Calculated properties

At the ωB97X-D3(BJ) level, the reactant complex (RC) of the oxidative addition RhCl(CO)$_2$(g) + NH$_3$(g) → RhH(NH$_2$)Cl(CO)$_2$(g) (singlet) shows a d(N–H) for the bond broken by the reaction of 1.02 Å, a Mayer bond order of the reaction's scissile N–H bond of 0.95, a separation of the rhodium and nitrogen atoms between which the reaction forms a bond of 2.13 Å, a Rh-N MBO (bond formed on reaction) of 0.43, a separation of the rhodium and hydrogen atoms between which the reaction forms a bond of 2.54 Å and a Rh-H MBO (bond formed on reaction) of 0.00.